Computed values

Crystal; Case; Functional; Remark; Result
hydroxylated m-HfO2(-111) with 2.3 terminal and 2.3 bridging OH groups per nm²; "band of the twist of CH2 bonded to two C (mixed with the twist of CH2 bonded to C and Si; one mode per cell) at the reacting site after the step O-H* + Si(nPr)Cl3 → O-Si(nPr)Cl2* + HCl, supercell cross-section 1.3 nm²"; DFT (PBEsol); "not checked against measurements; the product may have lower forms; rough, from few k-points"; sum of the two in-plane components of the infrared intensity per cell 1.6 km/mol
amorphous SiO2 with 4.1 OH per nm²; "band of the Si-O stretch of OH bonded to Si (the lower in wavenumber of 2 such; 2 modes per cell) at the reacting site after the step O-H* + SiMe3(OEt) → O-SiMe2(OEt)* + CH4, 1.5 nm² cell"; rev-vdW-DF2; "not checked against measurements; one small patch, and a learned potential made the glass; the product may have lower forms"; out-of-plane IR intensity per cell 35 km/mol
Si(100)-(2×1), with one H on each dimer atom; "band of the antisymmetric C-H stretch of CH3 bonded to N (the lower in wavenumber of 2 such; 2 modes per cell) at the reacting site after the step Si-H* + Mo(NtBu)2(NMe2)2 → Si-Mo(NtBu)2(NMe2)* + HNMe2, 1.2 nm² cell"; DFT (PBEsol); "not checked against measurements; the product may have lower forms"; out-of-plane IR intensity per cell 11 km/mol
amorphous InGaZnO4 surface with 6.9 OH groups per nm²; "band of the symmetric Zn-O stretch of O bonded to Al and two Zn (mixed with the Zn-O stretch of OH bonded to two Zn; In-O stretch of OH bonded to Al and In; one mode per cell) at the reacting site after the step O-AlCl2* + H2O → O-AlCl(OH)* + HCl (earlier: AlCl3 monomer binds at O-H and loses Cl as HCl), supercell cross-section 1.2 nm²"; rev-vdW-DF2; "not checked against measurements; one small patch, and a learned potential made the glass; the product may have lower forms; less sure, as it couples to atoms that were held"; out-of-plane IR intensity per cell 29 km/mol
bare Ir(111); band of the symmetric C-H stretch of CH3 bonded to Ir (one mode per cell) at the reacting site after the step GaMe3 → GaMe2* + Me*, 1.0 nm² cell; DFT (PBEsol); "not checked against measurements; the product may have lower forms"; out-of-plane IR intensity per cell 2.1 km/mol
bare W(110) surface; "band of the skeletal bend at CH bonded to two C and Ru (the lower in wavenumber of 2 such; 2 modes per cell) at the reacting site after the step RuCp2 → Ru(C5H5)* + C5H5*, supercell cross-section 1.1 nm²"; r²SCAN+rVV10; "not checked against measurements; the product may have lower forms"; out-of-plane IR intensity per cell 0.1 km/mol
bare Ru(0001) surface; "band of the W-C stretch of C bonded to O, two Ru and W (mixed with the W-C stretch of C bonded to O and W; one mode per cell) at the reacting site after the step W(CO)5* → W(CO)4* + CO* (earlier: W(CO)6 dissociates at its bond to CO), supercell cross-section 1.0 nm²"; DFT (PBEsol); "not checked against measurements; the product may have lower forms"; out-of-plane IR intensity per cell 2.5 km/mol
β-Si3N4(0001) functionalized with NH2 at 6.0/nm² and NH at 6.0/nm²; band of the symmetric N-H stretch of weakly hydrogen-bonded NH2 bonded to Hf and Si (2 modes per cell) at the reacting site after the step N-HfCl3* + N2H4 → N-HfCl2(NHNH2)* + HCl (earlier: HfCl4 binds at N-H and loses Cl as HCl), supercell cross-section 1.5 nm²; rev-vdW-DF2; "not checked against measurements; the product may have lower forms"; out-of-plane IR intensity per cell 19 km/mol
hydroxylated α-Al2O3(0001), with 15.3 bridging OH per nm²; "band of the Ru-C stretch of C bonded to O and Ru (mixed with the skeletal bend at C bonded to O and Ru; skeletal bend at Ru bonded to six C and O; one mode per cell) at the reacting site after the step Ru(chd)(CO)3 → Ru(chd)(CO)2* + CO (chd = 1,3-cyclohexadiene), 1.4 nm² cell"; r²SCAN+rVV10; "not checked against measurements; the product may have lower forms"; out-of-plane IR intensity per cell 3.1 km/mol
bare Al(111); "band of the Al-F stretch of F bonded to Al and Mo (mixed with the Mo-F stretch of F bonded to Mo; the higher in wavenumber of 2 such; one mode per cell) at the reacting site after the step MoF6 → MoF5* + F*, 1.1 nm² cell"; rev-vdW-DF2; "not checked against measurements; the product may have lower forms"; out-of-plane IR intensity per cell 0.7 km/mol
(10-10) face of AlN whose topmost Al atoms each carry one NH2 and whose topmost N atoms each carry one H; band of the N-H stretch of hydrogen-bonded NH2 bonded to Al (one mode per cell) at the reacting site after the step N-H* + HfCl4 → N-HfCl3* + HCl, supercell cross-section 0.9 nm²; r²SCAN+rVV10; "not checked against measurements; noisy force constants; the product may have lower forms"; out-of-plane IR intensity per cell 0.8 km/mol
clean Si0.25Ge0.75(001)-2×1; band of the rock of PH2 bonded to Si (one mode per cell) at the reacting site after the step PH3(g) → PH2* + H* (at the two atoms of one dimer (bare Si and bare Si)), 2.5 nm² cell; DFT (PBEsol); "not checked against measurements; the product may have lower forms; rough, from few k-points"; sum of the two in-plane components of the infrared intensity per cell 82 km/mol
bare Rh(111); "band of the rock of CH3 bonded to Al and Rh (the higher in wavenumber of 2 such; one mode per cell) at the reacting site after the step AlMe3 → AlMe2* + Me*, 1.0 nm² cell"; rev-vdW-DF2; "not checked against measurements; the product may have lower forms"; out-of-plane IR intensity per cell 0.0 km/mol
Ge(100)-(2×1), with one OH and one H on each dimer, and every OH on the same side of the row; "band of the Hf-Cl stretch of Cl bonded to Hf (the lower in wavenumber of 2 such; one mode per cell) at the reacting site after the step O-H* + HfCl4 → O-HfCl3* + HCl, 1.3 nm² cell"; DFT (PBEsol); "not checked against measurements; the product may have lower forms"; out-of-plane IR intensity per cell 1.0 km/mol
bare Mo(110) surface; "band of the C-H stretch of CH3 bonded to Mo and Si (the 3rd highest in wavenumber of 3 such; one mode per cell) at the reacting site before the step F* + SiMe3* → SiMe3F (earlier: SiMe3F dissociates at its bond to F), supercell cross-section 1.1 nm²"; r²SCAN+rVV10; not checked against measurements; out-of-plane IR intensity per cell 0.5 km/mol